DFT results

Within HSE12s+SOC, a (100) slab of SrScPd2Al in I-4m2 (6.4 Å film) is found to have a density of states within about 0.2 eV of the Fermi level of 0.571 states/eV per atom.
A neutral bismuth interstitial (Bi_i) in Cs4Ag2PBi in Amm2 (32-atom cell, from the pure elements) was studied in SevenNet-l3i5 (machine-learned potential), where its formation energy equals 0.32 eV.